First-principles data

ωB97X-D3(BJ) gives gaseous TaCl4(SMe) (name: tetrachloro(methanethiolato)tantalum) a ZPE correction of 1.236 eV.